formula  space group  system  functional  remark  result
HoPt2Si  Pnma  (100) face, Ho termination above Si  DFT (r2SCAN)  -  surface energy 1.63 J/m2
Sc6Al2O  Fm-3m  (110) face, 3 Sc (out of 4 Sc) termination above Sc2Al2O  DFT (r2SCAN)  -  work function 2.98 eV
TiTa3O6  R-3  (10-11) surface, ending in O over O and Ta, from the bulk band edges  r2SCAN+U  -  ionization energy 4.46 eV
CaSe2O5  Pbca  nitrogen-for-oxygen substitution (N_O), 8c site (0.24, 0.13, 0.77), most favorable growth conditions for this defect  r2SCAN with HSE06 band edges  -  formation energy with Fermi level in mid gap 3.25 eV
Si-I  -  interstitial cobalt atom (Co_i)  hybrid DFT (HSE06)  another spin is within 0.1 eV  net spin moment (charge 0) 1 μB
bixbyite In2O3  Ia-3  carbon–tin defect pair (C_O–Sn_In)  PBE0  at or just beyond a band edge in HSE06  transition level above valence band (0/-1) 3.06 eV; transition level below conduction band (0/-1) 0.24 eV
Na2Ba2UO2S4  P-1  potassium-for-barium substitution (K_Ba)  hybrid DFT (HSE06)  further charges may be stable  transition level above valence band (0/-1) 0.49 eV; transition level below conduction band (0/-1) 2.07 eV
B20 RhSi  P2_13  (210) face, Si termination above Si  DFT (r2SCAN)  -  work function 4.91 eV
(Gd0.625La0.375)2Sn2O7  Fd-3m  random solid solution  DFT (r2SCAN)  -  volume 13.4 Å³/atom
MoO3-II  P21/m  Ta on Mo's site  r2SCAN+rVV10 with HSE06 band edges  further charges may be stable  unpaired electrons (charge +2) 1; unpaired electrons (charge 0) 1; unpaired electrons (charge -1) 0.00
TiSnTe4  P2/m  -  r2SCAN+rVV10  -  exfoliation energy 19.2 meV/Å²; exfoliation energy 90 meV/atom; exfoliation energy from a better stacking 19.7 meV/Å²; layer states at Fermi level 0.33 per eV per atom; layer work function 5.35 eV
BiRhSe  P2_13  interstitial hydrogen atom (H_i), defect formation energy minimized over growth conditions  r2SCAN with HSE06 band edges  -  formation energy with Fermi level in mid gap 1.12 eV